DFT results

With HSE06 (partly with r2SCAN force constants) + T-matrix and Boltzmann transport, we obtain for a Sn-on-In substitution (Sn_In) in bixbyite diindium trioxide (In position of site symmetry S6, defect charge +1, defect density 1E20/cm³, electron-phonon scattering not included) (remark: the same calculation in r2SCAN missed its lab check on dopants that give free carriers; the defect's scattering is probably a little low) a LTC at 300 K with the defect modelled solely by changes in interatomic force constants of 12.6 W m-1 K-1.
With detailed balance with unit sticking on optB88-vdW//rev-vdW-DF2, we obtain for Al(N(CH3)2)F2 on the Al/Ir-terminated IrAl(110) surface (remark: the same calculation in rev-vdW-DF2 missed its lab check on binding energies) a log10 of the thermal desorption rate constant k_des in s⁻¹ at 200 °C of -9.7, a log10 of the thermal desorption rate constant k_des in s⁻¹ at 300 °C of -4.8 and a log10 of the thermal desorption rate constant k_des in s⁻¹ at 400 °C of -1.4.
Calculations on the gas-phase reaction PH2(NEt2) → PH2(NHEt) + C2H4 with transition-state theory on CCSD(T)//PBE0-D3(BJ) (remark: not checked against measurements) yield a decadic logarithm of k∞ in s⁻¹ at a temperature of 200 °C of -18.3, a decadic logarithm of k∞ in s⁻¹ at a temperature of 300 °C of -12.8 and a decadic logarithm of k∞ in s⁻¹ at a temperature of 400 °C of -8.8.
With r2SCAN on r2SCAN+rVV10 geometries, we obtain for an N atom (bonded to 2 C, and to Zr of the surface) of intact adsorbed pyridine on bare monoclinic ZrO2(-111) (coverage 0.75 per nm²) a N Bader charge (ground state) of -1.37 e, a final-state Bader charge of N, including the core-hole charge of -1.22 e and a ΔN_Bader of the adsorbate (core-hole state minus ground state, overestimates charge transfer) of 0.17.
With PBEsol + dilute-defect thermodynamics, we obtain for Al3Ni [Pnma] (Ni-rich by 0.2 at.%) (remark: the same calculation in r2SCAN missed its lab check on diffusion in compounds; a lower path may exist) an E_a = E_f + E_m for diffusion along [010] mediated by Al antisite-vacancy pairs at 300 °C, effective value of 6.62 eV and an E_a = E_f + E_m for diffusion along [010] mediated by Ni antisite-vacancy pairs at 300 °C, effective value of 2.27 eV.
Calculations on a Ga atom (bonded to 4 O; 2.73 Å from the defect) at interstitial H (charge +1; as a hydroxyl; nearest metals In at 2.5 Å, Ga at 2.7 Å, In at 2.7 Å, In at 2.9 Å and Ga at 2.9 Å) in In-Ga-Zn oxide (amorphous, 2:1:2 metal atomic ratio) with HSE06 on r2SCAN geometries (remark: such values missed their lab check; a learned potential made the glass) yield a ⁷¹Ga NMR quadrupolar coupling parameter C_Q of -18.8 MHz.
With r2SCAN + transition-state theory with r2SCAN vibrations, we obtain for the Si adatom on Ru/Si-terminated Pnma Ru2Si(010) (ideal bulk termination) (remark: this method missed its lab check on pure metals' adatoms; this ideal face wouldn't be stable in equilibrium) a base-10 logarithm of the defect diffusion coefficient (cm²/s) across [100] at 300 °C of -15.3.
With DD-RSH-CAM, we obtain for a Sn-on-Sc substitution (Sn_Sc) in ScAl7N8 [Cm] (ordered alloy) (remark: this method missed its lab check) a (+/-) transition level above the valence band of 5.27 eV and a (+/-) transition level below the conduction band of 0.75 eV.
Calculations on O-vacancy defect near the interface of an amorphous HfO2 film on amorphous InGa3Zn2O8 (1.0 Å into the amorphous HfO2 from interface 1, total charge +2, reaction: H in the O vacancy + H on a nearby anion → the vacancy + H2) with r2SCAN + transition-state theory with a kT/h prefactor (remark: one path at one site in one model; the H2 is bound to the site; the reactants have a lower arrangement; not checked against measurements) yield a log10 of the ZPE-corrected forward rate constant in s⁻¹ at 125 °C of 8.3 and a log10 of the ZPE-corrected forward rate constant in s⁻¹ at 400 °C of 10.4.
With r2SCAN meta-GGA, we obtain for As-substituted 4H-SiC (P63mc, dopant concentration 7.6×10²⁰ cm⁻³, 1.56% of C positions) (dopants: neutral and periodic, site: hexagonal, neighbors: 4 Si, lattice: undoped r2SCAN, site symmetry: 3m, SOC: off) (remark: the same calculation in HSE06 missed its lab check; another form is close in energy, and other methods may prefer it) a calculated dopant-induced band-gap change ΔE_g between host-derived band edges of -0.107 eV.
Calculations on a C atom (in CH3O3S; bonded to 3 H and S) of reacted MeSO3H (split into CH3O3S (on Si) and H (on N)) on amorphous Si3N4 with 4.3 NH2 and 4.3 NH per nm² (coverage 0.86 per nm²) with r2SCAN+rVV10 (remark: one small patch, and a learned potential made the glass; the surface is metastable, as it has a lower form; other products may be lower) yield a C–H bond length of 1.09 Å, a C–S bond length of 1.77 Å and a perpendicular height above the outermost heavy atom of the adsorbate-free substrate of 2.5 Å.
Calculations on a Zn atom (bonded to 4 O; 3.51 Å from the defect) at interstitial H (charge -1; as H on metal; nearest metals Ga at 1.6 Å, Ga at 1.8 Å, Ga at 2.6 Å, Zn at 2.7 Å and Zn at 3.4 Å) in amorphous InGaZnO4 of low density (5.24 g/cm³) with HSE06 on r2SCAN geometries (remark: such values missed their lab check; a learned potential made the glass; usually not the lowest form at this charge) yield a QCC C_Q for Zn-67 of -24.7 MHz.
With r2SCAN ΔSCF, we obtain for the Si self-interstitial (Si_i) in 4H-carborundum [P6_3mc] (4H polytype, charge +2, atom: Si with 4 C at 1.82 to 2.00 Å and 1 Si at 2.36 Å, bonded to the defect's own Si) (remark: such values missed their lab check; the frozen core may make Si's shifts 10 to 20% too large) a Si 2p BE shift referenced to the same crystallographic site in the pristine host of 1.51 eV, a Si 2p core-level binding energy shift relative to the average over Si sites in the perfect crystal of 1.49 eV, a Si 2p initial-state CLS vs. the equivalent site in defect-free bulk of 1.59 eV and a final-state term of the Si 2p CLS (referenced to the equivalent site in the defect-free bulk) of -0.08 eV.
With r2SCAN+rVV10, we obtain for m-HfO2 (P21/c) (epitaxial constraint: polar phase (111), biaxial strain +2%, orientation chosen by lowest energy for this phase) a Born effective charge Z* of Hf (average) of 5.16 e and a Born effective charge Z* of O (average) of -2.58 e.
Calculations on tetragonal diplatinum silicide (crystal structure from r2SCAN) with HSE06 hybrid DFT yield a ρ₀λ product along a (constant mean free path approximation) of 18.0 ×10⁻¹⁶ Ω m², a c-axis ρ₀λ figure of merit in the constant-mean-free-path approximation of 6.18 ×10⁻¹⁶ Ω m² and a resistivity-mean free path product ρλ in the constant-λ approximation (from the orientationally averaged conductivity) of 11.0 ×10⁻¹⁶ Ω m².
Calculations on an adatom of Au on free-standing monolayer 1T-HfS2 with r2SCAN+rVV10 + spin-orbit coupling (remark: depends on the cell's size; such values missed their lab check) yield an acceptor ionization energy (0/-) of 1.73 eV, a (0/-) acceptor level below the conduction band of -0.17 eV and a charge-state transition energy E(0/-1) on the absolute vacuum scale of -4.91 eV.
With r2SCAN ΔSCF on r2SCAN+rVV10 geometries, we obtain for a C atom (in C4H12HfN2; bonded to 3 H and N; one of 4 alike) of the adsorbed product of the step O-H* + O-Hf(NMe2)3* → (O)2Hf(NMe2)2* + HNMe2 (earlier: Hf(NMe2)4 binds at O-H and loses NMe2 as HNMe2) on hydroxylated hexagonal La2O3(0001) (10.0 OH/nm²) (adsorbed at an areal density of 0.83/nm²) (remark: not checked against measurements; one of several forms of this termination; the surface is metastable, as it has a lower form; the product may have lower forms; a little less sure, as it converged slowly) a C 1s binding energy shift relative to C bonded to 3 H and one N in gas-phase TDMAH of -1.66 eV and a final-state contribution to the C 1s binding energy shift relative to C bonded to 3 H and N in gas-phase Hf(NMe2)4 of -0.73 eV.
With B2GP-PLYP-D3(BJ)//ωB97X-D3(BJ), we obtain for the gas-phase ion-pair formation e⁻ + ZrCpCl2 → ZrCpCl⁺ + Cl⁻ + e⁻ (remark: not checked against measurements) an E_th (thermochemical, 0 K) of 7.97 eV.
With HSE06 hybrid DFT, we obtain for Si on Pb's site in Pb2ZrTiO6 [R3m] (on the 3a site with 9 O neighbours at a mean 2.77 Å) a minimum Si–O interatomic distance in charge state +2 of 1.61 Å, an off-center displacement of Si (charge state +2) of 1.13 Å, a minimum Si–O interatomic distance in charge state 0 of 1.77 Å and an off-center displacement of Si (charge state 0) of 0.71 Å.
With r2SCAN meta-GGA, we obtain for an O atom (bonded to 3 In; 3.09 Å from the defect) at interstitial H (charge +1; as a hydroxyl; nearest metals In at 2.5 Å, In at 2.5 Å, In at 3.0 Å, In at 3.0 Å and In at 3.0 Å) in In-Ga-Zn oxide (amorphous, 5:1:3 metal atomic ratio) (remark: such values missed their lab check; a learned potential made the glass) a ¹⁷O quadrupole coupling C_Q (eQV_zz/h) of 6.32 MHz and a quadrupolar asymmetry parameter η_Q of 0.46.
With binary-encounter-Bethe (BEB) theory on Hartree-Fock orbitals with an ωB97M-V threshold, we obtain for gaseous CrMe (name: methylchromium) (remark: not checked against measurements; Hartree-Fock's electronic state may differ from DFT's) an electron collisional ionisation rate coefficient in a Maxwellian plasma with kT_e = 2 eV of 6.4e-16 m³/s, an electron collisional ionisation rate coefficient in a Maxwellian plasma with kT_e = 3 eV of 3.3e-15 m³/s, an electron collisional ionisation rate coefficient in a Maxwellian plasma with kT_e = 5 eV of 1.5e-14 m³/s and an electron collisional ionisation rate coefficient in a Maxwellian plasma with kT_e = 10 eV of 6.1e-14 m³/s.
With HSE06 on r2SCAN+rVV10 geometries, we obtain for non-polar orthorhombic (Pbcn) Hf0.75Zr0.25O2 with uncompensated vacancies on 1.56% of the O sites (stress-free, one quasi-random Hf24Zr8O63 cell) (remark: not checked against measurements) a calculated bandgap (counting any defect levels) of 2.4 eV.
With r2SCAN+rVV10, we obtain for Cl2 on an initially clean (010) face of NiSi, orthorhombic Pnma cell, shortest axis b (coverage 0.89 per nm², reacted: split into 2 × Cl (on Si), 1 Cl-Cl bond opened) (remark: the thin slab distorts; the surface is metastable, as it has a lower form) an adsorption energy contribution from nonlocal vdW correlation of -0.23 eV.
Calculations on the [Zr(C2H3O2)(OH)(H2O)6]2+ cation in aqueous media (dodecahedral, singlet, ligand bound by 1 carboxyl O; ligand, in any protonation state: acetate) with B3LYP-D4/C-PCM with no outer waters yield a Zr–O coordination distance for the bound carboxyl group of 2.105 Å, a Zr–OH bond length of 1.984 Å, a min. Zr–water bond length of 2.268 Å and a longest Zr–water bond distance of 2.345 Å.